## amorphous Ta71Al18Ba11 oxide
r²SCAN results
remark: a learned potential made the glass
static dielectric constant: 15.677

## amorphous Al3O3N, interstitial Cl, mean over sites
r²SCAN results
remark: the same calculation in HSE06 failed its lab check in oxides; a learned potential made the glass
transition level above valence band (+1/0): 0.85 eV
transition level above valence band (0/-1): 0.63 eV
transition level above valence band (+1/-1): 0.74 eV